Calculated properties

1. Ta2Nb4CN5 (space group P-6m2), neutral N interstitial, 48-atom cell: r²SCAN maximum atomic displacement in the host lattice 0.436 Å
2. Mg3Pb4Se7 (space group C2/m): GGA-PBEsol incompressibility 53 GPa
3. Ta3Nb2VC6 (space group C2/m), neutral Nb vacancy, 36-atom cell: r²SCAN+SOC density of states within about 0.4 eV of the Fermi energy 0.331 states/eV per atom
4. zirconium tetrafluoride (ZrF4) (space group Ccce), two-dimensional crystal, thickness 1 layer: DFT-LDA theoretical Eg 5.60 eV
5. MoPt2 (space group Cmcm), neutral missing platinum atom (v_Pt), 36-atom cell, Pt-rich growth conditions: r²SCAN defect formation enthalpy ΔHf 2.22 eV
6. Pt6Ni2Al, (001) film, about 8 Å thick (on the ordered crystal's own axes), with Pd for the outermost Pt: DFT-LDA density of states within about 0.2 eV of the Fermi energy 1.366 states/eV per atom, maximum site-projected spin moment 0.000 μB
7. FeCoAl2 (space group Pmma), gallium dopant on an aluminum site (Ga_Al) (next to 2 Co and 6 Fe), site fraction 1/16: GGA-PBEsol substitution energy E_sub 0.43 eV
8. In2Se5 (space group C2/m): SevenNet-l3i5+D3(BJ) (machine-learned potential) cell volume per atom 27.2 A^3/atom
9. Ti4Ru6Bi2SbAs (space group Cm): r²SCAN (remark: doubtful) electron band mass 0.73 mₑ
10. Zr2Ni2Au (space group P4/mbm), tungsten dopant on a zirconium site (W_Zr), site fraction 1/12: r²SCAN+SOC density of states within about 0.4 eV of the Fermi energy 0.658 states/eV per atom
11. Mn2FeB2 (space group P4/mbm): MACE-MPA-0 (machine-learned potential) (remark: without LO-TO splitting) top zone-centre optical mode 590 cm-1
12. SnGeBi2Te5 (space group R3m): HSE theoretical maximum gap around the Fermi energy 0.421 eV, theoretical highest occupied to lowest unoccupied eigenvalue gap 0.421 eV